First-principles data

Within r2SCAN-L, AlIr₂NbCa (space group F222) is found to have a density of states within about 0.4 eV of the Fermi energy of 0.728 states/eV per atom. Measurements on bulk In0.8Ga0.2P (alloy, F-43m) find a band gap of 1.54 eV (single crystal, 300 K, direct, absorption). an ordered In₀.₈Ga₀.₂P(100) slab (space group I4̄m2) (6.1 Å film) was studied in HSEsol, where its calculated bandgap equals 1.05 eV. Within mBEEF, a CoPTe(100) slab (space group Pca2₁) (11.6 Å film) (remark: doubtful: it includes the strain energy of another functional's geometry) is found to have a surface energy of 0.81 J/m². Within DFT (LDA), ordered Pd₄Se₀.₅S₀.₅ (space group P4̄) is found to have a density of states within about 0.4 eV of the Fermi energy of 0.619 states/eV per atom. Within DFT-r2SCAN, the Al(Zn) defect (14-fold site) in SnZn₈Cu₄ (space group C2/m) (1 in 16) is found to have a density of states within about 0.4 eV of the Fermi energy of 0.290 states/eV per atom. a NiCo₂(001) slab (space group I4₁/amd) (20.7 Å film) was studied in DFT-HSE06 (remark: doubtful: the run may have ended in a false, metastable or unconverged electronic or spin state), where its net magnetization equals 1.56 μ_B/atom. GaNi₂La₂ (space group Cmmm) was studied in HSEsol+SOC, where its calculated bandgap equals 0.00 eV. Within PET-OMat-S (machine-learned potential), a ZnRh₂Y₂(010) slab (space group Immm) (8.7 Å film) is found to have a surface energy of 1.33 J/m².